## m-HfO2, titanium interstitial (Ti_i), charge +1, spin 1/2, about Ci symmetry, nucleus: Hf with 7 O at 2.05 to 2.24 Å, 2.96 Å from the atom with the most spin, mean of 2 alike
r2SCAN on HSE06 geometries results
atomic spin population (Voronoi partitioning): 0.048 electrons

## diamond cubic Si (space group Fd-3m, cubic), substitutional tellurium (Te_Si), charge +1, spin 1/2, about Td symmetry, nucleus: Si with 4 Si at 2.35 to 2.36 Å, 3.64 Å from the atom with the most spin, mean of 12 alike
r2SCAN on HSE06 geometries results
remark: probably depends on the cell's size; sensitive to the k-mesh
atomic spin population (Voronoi partitioning): 0.007 electrons

## zinc-blende SiC, silicon interstitial (Si_i), 3C polytype, charge +1, spin 1/2, about Cs symmetry, nucleus: C with 4 Si at 1.75 to 1.93 Å, 1.75 Å from the atom with the most spin
r2SCAN on HSE06 geometries results
remark: this charge is never the stable one; the state is in doubt
atomic spin population (Voronoi partitioning): 0.024 electrons

## beta-Si3N4, tantalum atom occupying a silicon lattice site (Ta_Si), charge 0, spin 1/2, about Cs symmetry, nucleus: Si with 4 N at 1.73 to 1.74 Å, 4.59 Å from the atom with the most spin
r2SCAN on HSE06 geometries results
atomic spin population (Voronoi partitioning): 0.008 electrons

## alpha-quartz SiO2 (space group P3221, trigonal), hydrogen-vacancy pair (H_i–V_Si), charge -2, spin 1/2, about C1 symmetry, nucleus: Si with 4 O at 1.60 to 1.68 Å, 3.86 Å from the atom with the most spin
DD-PBE0 on HSE06 geometries results
atomic spin population (Voronoi partitioning): 0.001 electrons